Computed values

* clean (110) surface of copper, surface Cu atom (bonded to 2 H and 7 Cu; 0.2 Å above the adsorbate-free surface's top heavy atom) beside the adsorbed product of the step H2 → H* + H* (H2 dissociates at a bond to H), areal coverage of 0.93 per square nanometer: r2SCAN on r2SCAN+rVV10 geometries (remark: the product may have lower forms) Bader charge of Cu (ground state) 0.22 e, Bader charge of Cu (with the core hole, counting its charge) 0.72 e